Computed values

CaFePC (space group P4/nmm) | hybrid DFT (HSE06) | cell volume per atom: 15.0 Å3/atom
hexagonal ThNiAl (space group P-62m) | DFT-PBEsol | cell volume per atom: 18.8 Å3/atom
triclinic ordered Ga0.5Al1.5NAs (space group P1) | MACE-MPA-0 (machine-learned potential) (remark: doubtful: it relaxed to a cell whose proportions differ from the given one's by over 8%) | cell volume per atom: 15.9 Å3/atom
tetragonal SrInAlTe4 (space group P4/nbm) | PET-MAD-S 1.6+D3(BJ) (machine-learned potential) | cell volume per atom: 34.5 Å3/atom